Calculations on the reaction C8H18O3P* + H* → OctPO3H2 at a full inhibitor layer of octylphosphonic acid (bound by OctPO3H2 + OH* → PC8H18O3* + H2O; 0.7 per nm²) on methylated amorphous SiO₂ with 2.8 Si-CH₃/nm² and 1.4 OH/nm² (model of SiOCH) (slab cell with a surface area of 1.45 nm²) with rev-vdW-DF2//r²SCAN+rVV10 (remark: r2SCAN+rVV10 missed its lab check on layers' densities and losses; crowded by its periodic images; one patch of a glass that a learned potential made; the products lie above the transition state; the saddle may be that of another motion; the slab may have a lower form) yield an activation barrier of 0.86 eV. Calculations on the reaction H(g) + Cl* → HCl(g) (abstraction by a radical) at a surface Si atom on strained Si(001)-2x1:Cl (−1.5% in-plane, negative for compression) (lateral cell area of 2.29 nm²) with rev-vdW-DF2//r²SCAN+rVV10 (remark: r2SCAN+rVV10 missed its lab check on barriers) yield an activation barrier (from the adsorbed state) of 0.13 eV, a transition-state energy (relative to the separated reactants) of 0.07 eV, a reverse barrier (from the adsorbed products) of 0.81 eV and an overall barrier (largest rise from any state to a later one, desorption included) of 0.24 eV.